Calculated properties

a-InGaZnO4, In atom (bonded to 6 O; 3.80 Å from the defect) at an O vacancy holding two H (charge 0; as two H on metals; the missing O was bonded to 2 Ga and 1 Zn; nearest metals Ga at 1.7 Å, Ga at 1.9 Å, Zn at 2.0 Å, Zn at 3.8 Å and In at 3.9 Å) / HSE06 on r2SCAN geometries (remark: such values missed their lab check, which had only other elements; a learned potential made the glass; the sign means little, as η is near 1) / indium-115 quadrupolar coupling C_Q -255 MHz